harmonic transition-state theory on optB88-vdW//rev-vdW-DF2 predicts that the dissociation of adsorbed SiH<sub>3</sub>N(CH<sub>3</sub>)<sub>2</sub> into adsorbed SiH<sub>2</sub>N(CH<sub>3</sub>)<sub>2</sub> and H on CH<sub>2</sub>CHCH<sub>2</sub>-precovered Ni/Si-terminated NiSi(111) (1.7 CH<sub>2</sub>CHCH<sub>2</sub>/nm²) (1.16 nm² surface supercell) (remark: the same calculation in rev-vdW-DF2 missed its lab check on clean surfaces' barriers; an adsorbed state may be short-lived; may be too fast, as any rise to the separated fragments isn't counted) has a log10 of the forward rate constant in s⁻¹ (200 °C) of 12.9, a log10 of the forward rate constant in s⁻¹ (300 °C) of 13.0 and a log10 of the forward rate constant in s⁻¹ (400 °C) of 13.1.
harmonic transition-state theory on r²SCAN+rVV10//rev-vdW-DF2 gives the reaction Ru(C6H6)* + O* → Ru(cyclo[CCHCHCHCHCH])* + OH* on Ru(10-15) (remark: the same calculation in rev-vdW-DF2 missed its lab check on barriers) a log10 of the forward rate constant in s⁻¹ (200 °C, per site at unit coverages) of -5.5, a log10 of the forward rate constant in s⁻¹ (300 °C, per site at unit coverages) of -2.3, a log10 of the forward rate constant in s⁻¹ (400 °C, per site at unit coverages) of 0.0 and a log10 of the backward rate constant in s⁻¹ (300 °C, per site at unit coverages) of 0.2.
harmonic transition-state theory on rev-vdW-DF2 gives the reaction CH<sub>3</sub>C(CH<sub>2</sub>)CH<sub>3</sub>* + O* → CH<sub>3</sub>C(CH<sub>2</sub>)CH<sub>2</sub>* + OH* on the Mo(321) surface (remark: this method missed its lab check on barriers) a log10 of the forward rate constant in s⁻¹ (200 °C, per site at unit coverages) of 2.0, a log10 of the forward rate constant in s⁻¹ (300 °C, per site at unit coverages) of 3.8, a log10 of the forward rate constant in s⁻¹ (400 °C, per site at unit coverages) of 5.1 and a log10 of the backward rate constant in s⁻¹ (300 °C, per site at unit coverages) of 2.6.
harmonic transition-state theory on RPBE//rev-vdW-DF2 predicts that SiCl<sub>2</sub>N(CH<sub>3</sub>)<sub>2</sub>* dissociation to SiClN(CH<sub>3</sub>)<sub>2</sub>* + Cl* over the hexagonal MoSi<sub>2</sub>(10-11) surface with Si termination has a log10 of the forward rate constant in s⁻¹ (200 °C) of 9.0, a log10 of the forward rate constant in s⁻¹ (300 °C) of 9.7, a log10 of the forward rate constant in s⁻¹ (400 °C) of 10.2 and a log10 of the backward rate constant in s⁻¹ (300 °C, per site at unit coverages) of 5.7.
harmonic transition-state theory on optB88-vdW//rev-vdW-DF2 gives Co(CO)(NO)(a) → Co(CO)(a) + NO(a), CoSi(100), Co/Si termination (remark: the same calculation in rev-vdW-DF2 missed its lab check on barriers; an earlier saddle may be higher) a log10 of the forward rate constant in s⁻¹ (200 °C) of 5.0, a log10 of the forward rate constant in s⁻¹ (300 °C) of 6.3, a log10 of the forward rate constant in s⁻¹ (400 °C) of 7.3 and a log10 of the backward rate constant in s⁻¹ (300 °C, per site at unit coverages) of 10.9.
harmonic transition-state theory on rev-vdW-DF2 gives the reaction Al(N(CH3)2)3* → Al(N(CH3)2)2* + N(CH3)2* on Al-terminated Al3Ta(110) (remark: this method missed its lab check on barriers) a log10 of the forward rate constant in s⁻¹ (200 °C) of 4.8, a log10 of the forward rate constant in s⁻¹ (300 °C) of 6.2, a log10 of the forward rate constant in s⁻¹ (400 °C) of 7.1, a log10 of the backward rate constant in s⁻¹ (300 °C, per site at unit coverages) of 4.9 and a log10 of the reaction probability per collision from the gas (300 °C) of 0.0.
harmonic transition-state theory on RPBE//rev-vdW-DF2 predicts that the reaction Rh(EtCp)* + H* → Rh* + EtCpH* on Rh(111) (EtCpH: 1-ethylcyclopentadiene) (remark: the saddle is only one stage's, and another may be higher; DFT didn't follow the whole path) has a log10 of the forward rate constant in s⁻¹ (200 °C, per site at unit coverages) of -4.9, a log10 of the forward rate constant in s⁻¹ (300 °C, per site at unit coverages) of -1.8, a log10 of the forward rate constant in s⁻¹ (400 °C, per site at unit coverages) of 0.4 and a log10 of the backward rate constant in s⁻¹ (300 °C, per site at unit coverages) of 12.1.
harmonic transition-state theory on optB88-vdW//rev-vdW-DF2 gives the reaction Ir(MeCp)(chd)* → Ir(cyclo[C(CH2)CHCHCHCH])(chd)* + H* on Ir(111) precovered with 5.6 NH per nm² (1.61 nm² cell, chd: 1,3-cyclohexadiene) (remark: the same calculation in rev-vdW-DF2 missed its lab check on clean surfaces' barriers; the layer has a lower arrangement that the search missed; the barrier may be too high, as the path starts above the reactants' lowest state; the search may have missed a lower arrangement of the layer; may be too fast, as any rise to the separated fragments isn't counted) a log10 of the forward rate constant in s⁻¹ (200 °C) of -0.9, a log10 of the forward rate constant in s⁻¹ (300 °C) of 1.5, a log10 of the forward rate constant in s⁻¹ (400 °C) of 3.1 and a log10 of the reaction probability per collision from the gas (300 °C, if the layer doesn't block it) of -6.4.
harmonic transition-state theory on RPBE//rev-vdW-DF2 predicts that the reaction Ti(CH3CH(CH3)O)4* → Ti(CH3CH(CH3)O)3(CH3C(CH3)O)* + H* on Si-terminated C54-TiSi2(111) (remark: DFT didn't follow the whole path; the reactant is unbound in this method, so this means little) has a log10 of the forward rate constant in s⁻¹ (200 °C) of -0.6, a log10 of the forward rate constant in s⁻¹ (300 °C) of 1.7 and a log10 of the forward rate constant in s⁻¹ (400 °C) of 3.4.
harmonic transition-state theory on rev-vdW-DF2 predicts that the reaction Al(CH3)* → Al* + CH3* on Al-terminated RuAl(100) (remark: this method missed its lab check on barriers) has a log10 of the forward rate constant in s⁻¹ (200 °C) of 10.7, a log10 of the forward rate constant in s⁻¹ (300 °C) of 11.0, a log10 of the forward rate constant in s⁻¹ (400 °C) of 11.3 and a log10 of the backward rate constant in s⁻¹ (300 °C, per site at unit coverages) of 8.8.
harmonic transition-state theory on rev-vdW-DF2 predicts that scission of CH<sub>3</sub>NCH* into CH<sub>2</sub>NCH* and H* on the (011) face of IrSi terminated by Si (axes b < a < c) (remark: this method missed its lab check on barriers) has a log10 of the forward rate constant in s⁻¹ (200 °C) of 0.1, a log10 of the forward rate constant in s⁻¹ (300 °C) of 2.2, a log10 of the forward rate constant in s⁻¹ (400 °C) of 3.7 and a log10 of the backward rate constant in s⁻¹ (300 °C, per site at unit coverages) of 7.6.
harmonic transition-state theory on optB88-vdW//rev-vdW-DF2 predicts that bond scission in Mo(NH<sub>2</sub>)Br<sub>4</sub>* to give MoBr<sub>4</sub>* and NH<sub>2</sub>* on a β-Mo<sub>2</sub>N(001) slab terminated by Mo and N atoms (remark: the same calculation in rev-vdW-DF2 missed its lab check on barriers) has a log10 of the forward rate constant in s⁻¹ (200 °C) of 4.6, a log10 of the forward rate constant in s⁻¹ (300 °C) of 6.0, a log10 of the forward rate constant in s⁻¹ (400 °C) of 7.1 and a log10 of the backward rate constant in s⁻¹ (300 °C, per site at unit coverages) of 1.2.